{"compound": "post-reactive complex in the gas-phase abstraction reaction of Al(C2H5)3 with NH2 to give Al(C2H4)(C2H5)2 and NH3", "system": "multiplicity: doublet", "method": "ωB97X-D3(BJ)", "C-H distance (bond that the reaction breaks) [Å]": 2.49, "C-H Mayer bond order (bond that the reaction breaks)": 0.08, "N-H distance (bond that the reaction forms) [Å]": 1.02, "N-H Mayer bond order (bond that the reaction forms)": 0.93}
{"compound": "Al(C2H4)(C2H5)2 + HBr abstraction channel of the gas-phase Br + Al(C2H5)3 reaction", "method": "ωB97X-D3(BJ)", "C-H distance (reacting bond in the first reactant) [Å]": 1.10, "C-H Mayer bond order (reacting bond in the first reactant)": 0.96, "Hirshfeld charge on the Al in the first reactant [e]": 0.57, "Hirshfeld charge on the C at the reaction site in the first reactant [e]": -0.12}
{"compound": "the product complex of the gas-phase abstraction Pt(CH3)2(cod) + O → Pt(cyclo[CH2CH2CHCHCH2CHCHCH])(CH3)2 + OH", "system": "triplet; cod: 1,5-cyclooctadiene", "method": "ωB97X-D3(BJ)", "C-H distance (bond that the reaction breaks) [Å]": 3.78, "C-H Mayer bond order (bond that the reaction breaks)": 0.00, "O-H distance (bond that the reaction forms) [Å]": 0.97, "O-H Mayer bond order (bond that the reaction forms)": 0.96}